Simulation summary

formula; symmetry; method; Se–O nearest-neighbor distance [Å]; Ti–O nearest-neighbor distance [Å]
TiO₅Se; Pnma; r2SCAN; 1.62; 1.79